Computed values

Q: What does DFT-r2SCAN give for ZrTi4 [I4/m]?
A: The ΔHf is 0.10 eV atom⁻¹.

Task: estimate the r2SCAN+rVV10 result for technetium dibromide [C2/m].
Answer: hole effective mass along the b axis 1.4 m_e and hole effective mass at 3 degrees from the crystallographic c direction 36 m_e

Task: estimate the DFT-HSE06 result for SrHf₇O₁₅ [P1̄].
Answer: computed lowest direct bandgap 5.91 eV, computed E_gap with SO coupling 5.87 eV and computed smallest direct gap including spin–orbit coupling (SOC) 5.87 eV

Q: What does DFT-r2SCAN give for Cu5AuGe2 [I4/mmm]?
A: The unscreened Drude plasma energy is 7.81 eV, the lowest volume plasmon energy Ep is 16.10 eV, the LSPR quality factor −ε′/ε″ (λ = 633 nm) is 2.3, the solar absorptance αs (opaque) is 24 %, the luminous transmittance T_lum for a 10 nm thin film is 44 % and the spectral width of the hyperbolic regime is 0.00 eV.

Task: estimate the DFT-r2SCAN result for Y₂ScAgN [P4/mmm].
Answer: density of electronic states at εF 0.46 per eV per atom

Task: estimate the r2SCAN+rVV10 result for C20H34N2NiO10 [P-1].
Answer: VB1–VB2 splitting in the spin channel of the VBM 0.69 eV and depth of the opposite-spin valence-band top below the VBM 0.54 eV

Task: estimate the DFT-r2SCAN result for Ca₄CrN₄ [P1̄].
Answer: magnetic moment per atom 0.00 Bohr magnetons per atom

Q: What does r2SCAN+rVV10 give for C13H15ClINO2 [P-1]?
A: The mean Bader atomic volume of carbon is 10.7 Å3, the mean Bader atomic volume of hydrogen is 4.9 Å3, the mean Bader atomic volume of oxygen is 20.4 Å3, the mean Bader atomic volume of nitrogen is 13.6 Å3, the mean Bader atomic volume of iodine is 42.3 Å3 and the mean Bader atomic volume of chlorine is 34.4 Å3.